Computed values

compound & case & theory & remark & result \\
\hline
CCCC* dissociation into CCC* and C* on Ru(0001) & - & harmonic transition-state theory on optB88-vdW//rev-vdW-DF2 & the same calculation in rev-vdW-DF2 missed its lab check on barriers & 200 °C forward rate constant, log10(k/s⁻¹) 1.5; 300 °C forward rate constant, log10(k/s⁻¹) 3.4; 400 °C forward rate constant, log10(k/s⁻¹) 4.8; log10 of the reverse rate coefficient in s⁻¹ per surface site at 300 °C, for unit coverages of the reacting species -2.0 \\
MoO$_2$Br$_2$* → MoO$_2$Br* + Br* on Mo(110) already carrying 10.7 × 10¹⁴ Si adatoms/cm² & slab area 1.12 × 10⁻¹⁴ cm² per cell & harmonic transition-state theory on optB88-vdW//rev-vdW-DF2 & the same calculation in rev-vdW-DF2 missed its lab check on clean surfaces' barriers; an adsorbed state may be short-lived; no saddle, as the path falls straight to the products; may be too fast, as any rise to the separated fragments isn't counted & 200 °C forward rate constant, log10(k/s⁻¹) 13.0; 300 °C forward rate constant, log10(k/s⁻¹) 13.0; 400 °C forward rate constant, log10(k/s⁻¹) 12.9 \\
BC* → B* + C* on the Rh(211) surface & - & harmonic transition-state theory on optB88-vdW//rev-vdW-DF2 & the same calculation in rev-vdW-DF2 missed its lab check on barriers & 200 °C forward rate constant, log10(k/s⁻¹) 7.3; 300 °C forward rate constant, log10(k/s⁻¹) 8.3; 400 °C forward rate constant, log10(k/s⁻¹) 9.0; log10 of the reverse rate coefficient in s⁻¹ per surface site at 300 °C, for unit coverages of the reacting species 2.5 \\
the reaction cyclo[CCCH2CH2CCHCH2CH]* → cyclo[CCCH2CH2CCCH2CH]* + H* on Ir(111) & - & harmonic transition-state theory on optB88-vdW//rev-vdW-DF2 & the same calculation in rev-vdW-DF2 missed its lab check on barriers & 200 °C forward rate constant, log10(k/s⁻¹) 6.0; 300 °C forward rate constant, log10(k/s⁻¹) 7.3; 400 °C forward rate constant, log10(k/s⁻¹) 8.2; log10 of the reverse rate coefficient in s⁻¹ per surface site at 300 °C, for unit coverages of the reacting species 5.9 \\